Computed values

- ThGdSb2 (No. 166): r²SCAN+rVV10 bulk modulus B_0 74 GPa
- Ni3Fe2 (No. 123): r²SCAN shear modulus 95 GPa, E-modulus 246 GPa
- Sn2CdMgP4 (No. 82), (312) facet: r²SCAN (remark: may be polar) specific surface energy 0.88 J/m^2
- ZnLi2SiTe4 (No. 121): HSE06+D3 magnetization M 0.00 μB/atom
- Be4CdTe5 (No. 119): DD-RSH-CAM with spin-orbit coupling computed energy band gap 2.45 eV
- BiY3S6 (No. 11): r²SCAN+rVV10 minimum eigenvalue of the hole effective-mass tensor 0.97 m0, largest principal effective mass of holes 2.77 m0, energy separation between the VBM and the opposite-spin valence band edge 0.00 eV, energy separation between the highest and second-highest valence bands at the VBM k-point 0.17 eV
- Nb7MnBa8O28 (No. 8): r²SCAN (remark: the magnetic order is undecided) maximum atomic magnetic moment μ_max 1.42 μB, μ_0M 0.03 T, energy advantage of parallel spin alignment over the best alternative arrangement 0.0 meV per magnetic atom
- Cu16PbB15Se32 (No. 82): r²SCAN density 5.80 g/cm³, signed distance to the hull of all other phases (positive above) 83 meV atom⁻¹, cohesive energy 3.89 eV/atom, DOS(E_F) 0.05 per eV per atom
- ordered HoTe0.2S0.8 (No. 166): r²SCAN atomic volume 22.0 A^3/atom
- Ga3PdSr2 (No. 187): r²SCAN magnetization M 0.00 μB/atom
- AlPdY2 (No. 123), (102) facet: r²SCAN specific surface energy 1.10 J/m^2
- chalcopyrite AlAgS2 (No. 122), (101) facet: r²SCAN+rVV10 specific surface energy 0.68 J/m^2